DFT results

When LiNbO3 (R3c) is measured, the electron affinity is 1.5 eV. At the r²SCAN+rVV10 level, a (11-20)-oriented surface of ferroelectric LiNbO3 (space group R3c, #161) (5.1 Å thin film) shows a CBM depth below vacuum of 2.56 eV.
At the LAK level, a neutral Ge vacancy defect in a sheet of ordered Sn0.5Ge0.5S2 (supercell size: 24 atoms) shows a CBM depth below vacuum of 5.36 eV.
According to HSE06, the (11-20) surface of Al2PSb (space group R3m) (18.5 Å film) has a CBM depth below vacuum of 4.22 eV.
Experiment gives ZrO2 (phase not stated) an electron affinity of 2.07 eV. At the HSE06@PBE level, the (001) surface of monoclinic ZrO2 (space group P21/c) (10.6 Å film) shows a CBM depth below vacuum of 2.56 eV.
At the GGA-PBE level, a (11-20)-oriented surface of ordered Ge0.25Si0.75 (space group P3m1, #156) (d_slab = 5.8 Å, hydrogen termination) shows a CBM depth below vacuum of 2.99 eV.
At the GGA-PBEsol level, a (11-20)-oriented surface of N-phase NaNbO3 (8.2 Å thin film) shows a CBM depth below vacuum of 4.30 eV.
At the HSE06@PBE level, the (110) surface of CaMgGe (space group F-43m) (4.8 Å film) shows a CBM depth below vacuum of 2.52 eV.
At the HSEsol level, a sheet of Sn2PtS3Se3 (space group Cm) (1 layer) (remark: doubtful) shows a CBM depth below vacuum of 4.68 eV.